When the conversion of [Hf(C2H3O2)(OH)5]²⁻ and C2H4O2 to [Hf(C2H3O2)2(OH)4]²⁻ and H2O in the aqueous phase (ligand, in any protonation state: acetate) is calculated with DLPNO-CCSD(T)/CBS//B3LYP-D4 plus ωB97M-V/SMD solvation with no outer waters (remark: not checked against measurements, and ωB97M-V/SMD's mean absolute error on binding constants is 9.3 log units), the log10 of the equilibrium constant at 25 °C is 5.1.
We ran r2SCAN-D4/SMD//B3LYP-D4 with no outer waters on the exchange reaction HF + [TaF(OH)5]⁻ ⇌ H2O + [TaOF2(OH)2(H2O)]⁻ in aq. solution (remark: not checked against measurements, and ωB97M-V/SMD's mean absolute error on binding constants is 9.3 log units) and found that its log10 of the equilibrium constant at 25 °C is 10.7.